Compound  Space group  Case  Method  Remark  Result
reaction Si<sub>3</sub>H<sub>8</sub>* + F* → SiH<sub>3</sub>SiH<sub>2</sub>SiH<sub>2</sub>* + HF* on Si-terminated TaSi<sub>2</sub>(10-12) precovered with 15.7 F per nm²  -  slab cell with a surface area of 1.53 nm²  RPBE//rev-vdW-DF2  the surface itself rearranges; the layer rearranges into a lower form than its reference; the layer has a lower arrangement that the search missed; the barrier may be far too high, as the path may not begin at the reactant's lowest pose; the layer rearranges into a higher form than its reference, and a lower one may exist; the search may have missed a lower arrangement of the layer; may include a further rebuilding of the surface  reverse activation barrier from the separately adsorbed products 2.30 eV
trinickel silicide (Ni<sub>3</sub>Si)  Pm-3m, cubic  niobium atom occupying a silicon lattice site  RPBE on r2SCAN geometries  not checked against measurements  heat of solution of niobium (references: bulk Nb and bulk Si) 0.92 eV
substitutional Mg on the Si site at the Si-terminated CoSi<sub>2</sub>(111)/N-terminated WC-type TaN(0001) coincidence interface  -  0.86 nm² of interface per solute atom, surface cell ratio 7:12, relative rotation 10.9°, residual TaN strain -2.2% / -2.2%  PBEsol  not checked against measurements; an idealized interface, with no sites tried inside the TaN; a lower structure may exist; the clean interface may be only metastable  energy of the solute at its most stable segregation site minus that on a substitutional site in bulk CoSi<sub>2</sub> -1.11 eV
H<sub>3</sub>PO<sub>4</sub>-promoted aqueous-phase hydrolysis of the Si-O linkage in the SiF<sub>3</sub>-OSi(OH)F<sub>2</sub> cluster representing SiO<sub>2</sub>  -  explicit solvation by 3 further H2O, 1 mol dm⁻³ etchant, by an associative mechanism  PBE0-D3(BJ)/SMD//B3LYP-D4  this method missed its lab check; a lower path may exist  activation free energy at 25 °C (largest rise from the reactants or any earlier minimum, on or off the pathway) 50.1 kJ mol⁻¹; log10 of the Eyring rate constant per bond (s⁻¹) at 25 °C and 1 M etchant 4.0
amorphous oxide of Ga and Zn in the atomic ratio 1:5  -  Zn atom (neighbours O at 1.92, 2.00, 2.14 and 2.41 Å; H at 1.61 Å; nearest metal Zn at 2.92 Å; 1.61 Å from the defect) at interstitial H (charge -1; as H on metal; nearest metals Zn at 1.6 Å, Zn at 1.6 Å, Zn at 2.8 Å, Zn at 2.9 Å and Zn at 3.2 Å)  HSE06 ΔSCF on r2SCAN geometries  not checked against measurements; a learned potential made the glass; usually not the lowest form at this charge; includes a lasting rearrangement of the glass; without the cell's charged background, about 0.2 eV higher per unit of positive charge  Zn 2p XPS binding energy shift vs. the mean over Zn atoms in the defect-free film -0.25 eV
HfZrO4  Pc  La on Hf's site next to Ta on Hf's site, polar orthorhombic phase, Hf and Zr in alternate (001) planes, charge -1, spin 1/2, about C1 symmetry, nucleus: La with 8 O at 2.22 to 2.96 Å, part of the defect, 3.79 Å from the atom with the most spin  PBEsol on HSE06 geometries  hardly checked against measurements for such a metal; the isotropic part lacks core polarization  isotropic HFCC for lanthanum-139 -1.18 MHz; anisotropic ¹³⁹La hyperfine coupling constant b (A∥ = a + 2b) 1.05 MHz
orthorhombic antipolar ZrO<sub>2</sub> (space group No. 61, Pbca) containing strontium on 6.25% and tungsten on 6.25% of its cation sites  -  zero external stress, random alloy modelled by one Zr<sub>28</sub>Sr<sub>2</sub>W<sub>2</sub>O<sub>64</sub> SQS  r2SCAN+rVV10  -  ECN of O 3.2; average length of bonds to O 2.131 Å
amorphous Ga-Zn oxide (Ga:Zn = 5:1)  -  Ga atom (bonded to 4 O; 2.91 Å from the defect) at an O vacancy (charge +2; the missing O was bonded to 3 Ga; nearest metals Ga at 1.8 Å, Ga at 2.4 Å, Ga at 2.6 Å, Ga at 2.9 Å and Ga at 3.3 Å)  r²SCAN  not checked against measurements; a learned potential made the glass; includes a lasting rearrangement of the glass; without the cell's charged background, about 0.2 eV higher per unit of positive charge; with the core hole its sign may differ  Ga 1s binding energy shift in the initial-state approximation, relative to the Ga mean in the pristine film 0.26 eV; initial-state Ga 1s core-level binding energy shift relative to the same atom in the defect-free structure 0.22 eV
V on Ir's site in amorphous Ir45Ta55  -  mean over sites  RPBE on r2SCAN geometries  the same calculation in r2SCAN missed its lab check; a learned potential made the glass; some hops end in hardly any well; only 2 sites gave a value; sites were chosen for an easy hop of the host's atom  excess activation energy of vacancy-mediated hopping over Ir's own (hop barrier difference less vacancy binding) 0.15 eV
CH<sub>3</sub>O* on Rh(111) bearing 2.5 pre-adsorbed N,N′-dimethylacetamidinate (Me-amd) ligands per nm²  -  1.57 nm² cell, Me-amd: N,N'-dimethylacetamidinate  optB88-vdW//rev-vdW-DF2  the same calculation in rev-vdW-DF2 missed its lab check on clean surfaces; the clean surface's cell may differ in width  adsorption energy difference from the bare surface (positive if weaker) 0.04 eV
hexagonal La2O3  P-3m1  Ni on La's site, net spin 2 μB at charge -1 and 1 μB at charge -2, in a metastable form at charge -1  HSE06 + one-dimensional multiphonon theory  it has rearranged away from the named sites; the host also self-traps holes; other routes probably dominate; such values missed their lab check badly, and real capture can be far faster  hole capture cross section by direct multiphonon emission at room temperature for the defect in charge state -2 8e-24 cm²; hole capture cross section by direct multiphonon emission at 450 K for the defect in charge state -2 6.4e-22 cm²; direct multiphonon rate coefficient for hole capture at room temperature into the defect with initial charge q = -2 6.2e-17 cm³/s; activation energy of the hole capture cross section near 300 K for charge state -2 0.26 eV
GaMe3 adsorbed on bare β-Si3N4(10-10)  -  coverage 0.76 per nm², intact  r2SCAN+rVV10  not checked against measurements; partly dissociated, with a bond stretched by over 18%; at best metastable, as a reacted form is lower in r2SCAN+rVV10  adsorption energy E<sub>ads</sub> (negative = exothermic) -1.44 eV
amorphous oxide of In and Ga in the atomic ratio 1:1  -  In atom (with a share of the trapped electrons; neighbours O at 2.15, 2.17, 2.18 and 2.23 Å; nearest metal In at 2.96 Å; 3.28 Å from the defect) at interstitial H (charge -1; as a hydroxyl; nearest metals Ga at 2.4 Å, In at 2.5 Å, In at 2.6 Å, Ga at 3.1 Å and In at 3.2 Å)  LAK on r2SCAN geometries  such values missed their lab check, which had only other elements; a learned potential made the glass; metals trap two of the electrons, and in HSE06 such forms are almost never as stable as charge +1; includes a lasting rearrangement of the glass  ¹¹⁵In quadrupolar coupling constant C_Q 187 MHz; EFG tensor asymmetry 0.33
wurtzite-phase Al<sub>0.67</sub>Sc<sub>0.33</sub>N (0001) layer between two grounded Ti-terminated TiN (111) contacts  -  8 cation planes thick, ordered alloy with zigzag chains of the rarer cation, rock-salt TiN strained to fit the film, single domain, with Al in place of the metal of the electrode's first plane at its top interface, polarized toward the top interface, planes counted from the interface that the polarization points away from  r2SCAN+rVV10  not checked against measurements; the electrode is strained by up to 5.6%  out-of-plane component of the cation–anion relative polar displacement for cation layer 1 0.63 Å; out-of-plane component of the cation–anion relative polar displacement for cation layer 2 0.52 Å; out-of-plane component of the cation–anion relative polar displacement for cation layer 3 0.53 Å; out-of-plane component of the cation–anion relative polar displacement for cation layer 4 0.54 Å; out-of-plane component of the cation–anion relative polar displacement for cation layer 5 0.54 Å; out-of-plane component of the cation–anion relative polar displacement for cation layer 6 0.53 Å
Rh_n (n = 5) on an α-cristobalite SiO<sub>2</sub>(101) slab carrying 4.9 surface NH<sub>2</sub> groups/nm²  -  prior to any reaction with the substrate  rev-vdW-DF2  the same calculation in r2SCAN+rVV10 missed its lab check; may include a change of the surface itself; the surface is metastable, as it has a lower form; the flat form isn't level  E(heaped or upright) − E(flat-lying) -0.88 eV
aqueous reaction in which H<sub>2</sub>O<sub>2</sub> combined with HF oxidizes the silicon–silicon bond of Si(SiH<sub>3</sub>)<sub>3</sub>-SiH<sub>3</sub> (a molecular model of silicon)  -  stepwise oxidation by 1 molar preassociated etchant with 3 added explicit waters  r2SCAN-D4/SMD//B3LYP-D4  this method missed its lab check; the change with temperature is unreliable  log10 of the reaction rate per bond in 1/s from the Eyring equation at 80 °C with the preassociated etchant complex at 1 M -1.7